DFT-PBE predicts that YRhP [P63/mmc, no. 194] has a volume of 19 Å³/atom.
r2SCAN, for the best-conducting or the mean polarisation gives TiNbSe4 [P2/m, no. 10] (remark: above a zero of ε1 at 2.23 eV that is too damped to count) an energy of the lowest plasmon for the best-conducting or the mean polarisation of 20.00 eV.
DFT (r2SCAN) predicts that LaTa2O5N [P4/mmm, no. 123] (remark: without LO-TO splitting) has a top optical phonon of 913 cm-1.
r2SCAN+D4 predicts that Te3Cl2 [P2/c, no. 13] has a net moment of 0.0 μB/atom.